[r2SCAN+rVV10] hydrogenated amorphous carbon (a-C:H, 36 at.% H, C₉₆H₅₄ cell), one CO2 molecule, at one cell's bottleneck, in a ring of 21 C atoms, centred 1.52 Å from the nearest atom of the undisturbed glass, closest contact O to H 1.83 Å, at the transition state (remark: the glass is a bond-switching model; for the intact gas, which may also react with the glass): harmonic wavenumber of the guest with the glass held still (7th highest mode) = 190 cm-1, harmonic wavenumber of the guest with the glass held still (8th highest mode) = 110 cm-1
[RPBE//rev-vdW-DF2] adsorbed CCH₂CH₂C on Ru(0001) (remark: the same calculation in rev-vdW-DF2 missed its lab check): formation energy (against CH4(g) and H2(g)) = 4.18 eV
[PBE0-D3(BJ)//ωB97X-D3(BJ)] the gas-phase dissociative electron attachment e⁻ + GeCl2(thf) → GeCl2⁻ + THF, thf: tetrahydrofuran (remark: not checked against measurements): thermochemical threshold energy at 0 K = -0.70 eV
[r2SCAN+rVV10 on rev-vdW-DF2 geometries] pristine Co(0001), ordered monolayer of the amine C18H39N (R-NH2 → RNH2*, R = octadecyl), 4.76 molecules per nm², 1 per cell (remark: this kind of calculation missed its lab check; such changes were mostly too negative): change in work function on coating = -3.06 eV
[optB88-vdW//rev-vdW-DF2] O atom adsorbed on the Rh(211) surface (remark: the same calculation in rev-vdW-DF2 missed its lab check): formation energy (against H2O(g) and H2(g)) = 0.03 eV
[a collision-limit estimate on r2SCAN-D4//PBE0-D3(BJ)] the gas-phase reaction AlMeCl2(PH3) → AlMeCl2 + PH3 (remark: not checked against measurements): log10 of an upper bound on the high-pressure rate constant in s⁻¹ (200 °C) = 10.0, log10 of an upper bound on the high-pressure rate constant in s⁻¹ (300 °C) = 11.2, log10 of an upper bound on the high-pressure rate constant in s⁻¹ (400 °C) = 12.0
[LDA] vacancy-compensated Cd-doped ZrO₂ in the antipolar Pbca structure, 6.25% Cd on cation sites, 3.12% V_O on O sites, stress-free, one quasi-random Zr30Cd2O62 cell (remark: not checked against measurements): shortest edge of the pseudocubic cell = 4.980 Å, middle edge of the pseudocubic cell = 5.066 Å, longest edge of the pseudocubic cell = 5.219 Å
[PBEsol] a 5-atom Rh cluster on α-cristobalite SiO2(101) with 4.9 Si-CH3 per nm², lowest form found, unreacted with the surface (remark: the same calculation in r2SCAN+rVV10 missed its lab check; an atom lies within the surface; rests on an intact structure that is metastable against reacting with the surface): binding energy per atom against isolated adatoms (positive if bound) = 1.30 eV, energy to detach one atom as an isolated adatom = 1.70 eV
[transition-state theory on rev-vdW-DF2//r2SCAN+rVV10] amorphous Si3N4 with 4.3 NH2 and 4.3 NH per nm², reaction N-H* + Ru(EtCp)(dmpd) → N-Ru(EtCp)* + Hdmpd (Ru(EtCp)(dmpd) = (2,4-dimethylpentadienyl)(ethylcyclopentadienyl)ruthenium) at a full inhibitor layer of acetic acid (bound by AcOH + NH2* → C2H3O2* + NH3; 4.3 per nm²), 1.16 nm² cell, gas at 10 Pa (remark: not checked against measurements; from a constrained structure, not a true saddle; its edge-sharing tetrahedra may be unusually reactive; one patch of a glass that a learned potential made; the slab has a lower form; with estimated vibrations): Arrhenius activation energy of the reaction from the adsorbed state (250 °C) = 3.04 eV, log10 of the rate constant of the reaction from the adsorbed state in s⁻¹ (250 °C) = -15.0, log10 of the reverse rate constant in s⁻¹ (250 °C) = -0.7, log10 of the reaction probability per collision (250 °C) = -26.9
[B3LYP-D4/C-PCM with no outer waters] water-solvated [TiF₄(H₂O)₂] complex, octahedral, singlet: O-H bond length of the most positive H = 0.972 Å, zero-point energy = 151.1 kJ/mol, coordination number of Ti = 6
[RPBE//r2SCAN+rVV10] hydrogen-passivated silicon (001) 2×1 surface with one buried Ge atom just under the reaction site, reaction H* + H* → H2(g) (recombinative desorption) at the two atoms of one dimer (Si-H and Si-H), 2.36 nm² cell (remark: r2SCAN+rVV10 missed its lab check on barriers): activation barrier = 2.53 eV, reverse barrier (from the adsorbed products) = 0.69 eV
[LAK] Na2Li5Sn4 (space group R-3m), r2SCAN structure: mean Fermi velocity = 6.57 ×10⁵ m/s